Computed values

| formula | space group | functional | shear modulus [GPa] | Young's modulus [GPa] |
|---|---|---|---|---|
| weberite-type Ca₂Sb₂O₇ | - | r2SCAN+rVV10 | 98 | 243 |
| Ge₃As₂P | C2/m, monoclinic | DFT (r2SCAN) | 19 | 45 |